crystal  system  method  remark  result
neutral Ta atom interacting with a neutral Pt atom in vacuum  lowest-energy state found, zero impact parameter, as a function of c.m. collision energy  scalar-relativistic Hartree-Fock  not checked against measurements  internuclear separation at closest approach for E = 300 eV 0.994 Å; internuclear separation at closest approach for E = 1000 eV 0.766 Å; internuclear separation at closest approach for E = 3000 eV 0.582 Å
neutral Ge atom interacting with a neutral Ru atom in vacuum  lowest-energy state found, zero impact parameter, as a function of c.m. collision energy  scalar-relativistic PBE0  not checked against measurements  internuclear separation at closest approach for E = 1000 eV 0.620 Å; internuclear separation at closest approach for E = 3000 eV 0.4481 Å
an isolated pair of neutral Ca and Rh atoms  lowest electronic state found, head-on collision, by centre-of-mass energy  scalar-relativistic MP2  not checked against measurements; far from CCSD(T), as second order isn't enough  internuclear separation at closest approach for E = 3 eV 1.549 Å; internuclear separation at closest approach for E = 10 eV 1.423 Å
neutral Sc atom interacting with a neutral Tc atom in vacuum  lowest-energy state found, zero impact parameter, as a function of c.m. collision energy  scalar-relativistic r2SCAN  not checked against measurements; r2SCAN's free Tc atom has a configuration that isn't the lowest in CCSD(T)  internuclear separation at closest approach for E = 1 eV 1.579 Å; internuclear separation at closest approach for E = 3 eV 1.518 Å; internuclear separation at closest approach for E = 10 eV 1.395 Å; internuclear separation at closest approach for E = 30 eV 1.230 Å; internuclear separation at closest approach for E = 100 eV 1.006 Å
neutral Y atom interacting with a neutral Pb atom in vacuum  lowest-energy state found, zero impact parameter, as a function of c.m. collision energy  scalar-relativistic Hartree-Fock  not checked against measurements  internuclear separation at closest approach for E = 300 eV 0.994 Å; internuclear separation at closest approach for E = 1000 eV 0.739 Å; internuclear separation at closest approach for E = 3000 eV 0.535 Å
an isolated pair of neutral Zr and Xe atoms  lowest electronic state found, head-on collision, by centre-of-mass energy  scalar-relativistic r2SCAN  not checked against measurements; r2SCAN's free Zr atom has a configuration that isn't the lowest in CCSD(T)  internuclear separation at closest approach for E = 1 eV 2.502 Å; internuclear separation at closest approach for E = 3 eV 2.251 Å; internuclear separation at closest approach for E = 10 eV 1.932 Å; internuclear separation at closest approach for E = 30 eV 1.619 Å; internuclear separation at closest approach for E = 100 eV 1.278 Å
an isolated pair of neutral Kr and Ba atoms  lowest electronic state found, head-on collision, by centre-of-mass energy  scalar-relativistic r2SCAN  not checked against measurements  internuclear separation at closest approach for E = 1 eV 2.680 Å; internuclear separation at closest approach for E = 3 eV 2.352 Å; internuclear separation at closest approach for E = 10 eV 1.988 Å; internuclear separation at closest approach for E = 30 eV 1.648 Å; internuclear separation at closest approach for E = 100 eV 1.275 Å; internuclear separation at closest approach for E = 300 eV 0.963 Å
neutral Ni atom interacting with a neutral Pb atom in vacuum  lowest-energy state found, zero impact parameter, as a function of c.m. collision energy  scalar-relativistic CCSD(T)  not checked against measurements; lacks spin-orbit coupling, which matters here; less sure, as one determinant describes the pair poorly  internuclear separation at closest approach for E = 30 eV 1.408 Å; internuclear separation at closest approach for E = 100 eV 1.144 Å
neutral Xe atom interacting with a neutral Tl atom in vacuum  lowest-energy state found, zero impact parameter, as a function of c.m. collision energy  scalar-relativistic Hartree-Fock  not checked against measurements  internuclear separation at closest approach for E = 300 eV 1.061 Å; internuclear separation at closest approach for E = 1000 eV 0.792 Å; internuclear separation at closest approach for E = 3000 eV 0.579 Å
pair of neutral F atoms in vacuum  lowest-energy state found, zero impact parameter, as a function of c.m. collision energy  scalar-relativistic CCSD(T)  not checked against measurements; less sure, as one determinant describes the pair poorly  internuclear separation at closest approach for E = 300 eV 0.448 Å
an isolated pair of neutral Fe and As atoms  lowest electronic state found, head-on collision, by centre-of-mass energy  scalar-relativistic MP2  not checked against measurements; less sure, as one determinant describes the pair poorly  internuclear separation at closest approach for E = 100 eV 1.005 Å
neutral Br atom interacting with a neutral Rh atom in vacuum  lowest-energy state found, zero impact parameter, as a function of c.m. collision energy  scalar-relativistic r2SCAN  not checked against measurements  internuclear separation at closest approach for E = 1 eV 1.783 Å; internuclear separation at closest approach for E = 3 eV 1.711 Å; internuclear separation at closest approach for E = 10 eV 1.562 Å; internuclear separation at closest approach for E = 30 eV 1.366 Å; internuclear separation at closest approach for E = 100 eV 1.120 Å; internuclear separation at closest approach for E = 300 eV 0.892 Å